Calculated properties

Formula & Symmetry & Case & Theory & Remark & Ionization energy [eV] \\
\hline
SrBi$_2$Ta$_2$O$_9$ (strontium bismuth tantalate) & I4/mmm & (103) slab, top layer half a plane of SrO$_2$, then TaO$_3$, from the bulk band edges & HSE06 & - & 6.47 \\
C6H4AgN5 & P-1 & (021) surface, ending in 2 H (out of AgCNH2) over C2N (out of C3N2H), half a plane of N, half a plane of C, half a plane of N, CNH (out of C3N2H), AgCN (out of AgCNH2) and H, from the bulk band edges & HSE06 & - & 6.15 \\
(101) cadmium germanium phosphide chalcopyrite surface & - & top layer half a plane of P, then Cd, from the bulk band edges & r2SCAN & - & 4.85 \\
(2$\bar{1}$$\bar{1}$2) AsMoO$_6$Sr surface & P312 & top layer O, then O, O and SrMoAs, from the bulk band edges & HSE06 & - & 5.92 \\
(11$\bar{1}$) As$_2$K$_3$S$_8$Sm surface & C2/c & top layer half a plane of K, then half a plane of K, half a plane of K and 3 S, from the bulk band edges & HSE06 & 4f levels left out & 4.94 \\
MgGeF$_6$ (magnesium hexafluorogermanate) & R$\bar{3}$ & (10$\bar{1}$1) slab, top layer half a plane of Mg, then F, from the bulk band edges & r2SCAN & - & 11.19 \\
CuGaTeSe & Cc & (110) surface, ending in Te over Ga, from the bulk band edges & r2SCAN+rVV10 & - & 4.89 \\
CsCuBr$_3$ (cesium copper tribromide) & C222$_1$ & (011) slab, top layer half a plane of Br, then CuBr, from the bulk band edges & r2SCAN+rVV10 & - & 6.31 \\